Calculated properties

Within a mean-field microkinetic model on optB88-vdW//rev-vdW-DF2 (worse than guessing on published processes), thermal ALD of NiAl on Al/Ni-terminated NiAl(110) from Ni(iPr-amd)2, then Al(N(CH3)2)3, then H2 (doses: 10 Pa for 2 s then 100 Pa for 10 s then 100 Pa for 10 s, with 5 s purges, iPr-amd: N,N'-diisopropylacetamidinate) (remark: this model missed its lab check; the precursor already loosens a ligand as it lands; the model has no sink for the precursor's carbon, so any that stays limits growth; the cycles deposit an excess of the co-reactant's metal, off the film's composition; the amount may depend on the film's assumed reach; the co-reactant alone keeps depositing its own metal) is found to have a net Al growth per cycle (400 °C) of 530 atoms/nm² and a net Ni growth per cycle (400 °C) of 12 atoms/nm².